Calculated properties

Task: estimate the DFT-PBEsol result for Mo₂TiSi₃ (Amm2, #38) (+0.75% uniaxial strain along [010]).
Answer: DOS near E_F (about ±0.2 eV) 0.166 states/eV per atom, energy relative to the unstrained structure 0.788 meV atom⁻¹ and stress along the uniaxial loading direction (positive for tension) 2.330 GPa

Q: What does DFT (LDA) give for ZrPdNiGa (F4̄3m, #216)?
A: The DOS near E_F (about ±0.2 eV) is 0.735 states/eV per atom and the mean Fermi velocity ⟨v_F⟩ is 3.595 10⁵ m/s.

Q: What does hybrid DFT (HSE06) give for In₄GaP₃Bi₂ (Imm2, #44)?
A: The DOS near E_F (about ±0.2 eV) is 0.032 states/eV per atom.

Q: What does DFT (LDA) give for YRh₂NiB (P4/mmm, #123) (-2% uniaxial strain along [100])?
A: The DOS near E_F (about ±0.2 eV) is 0.075 states/eV per atom.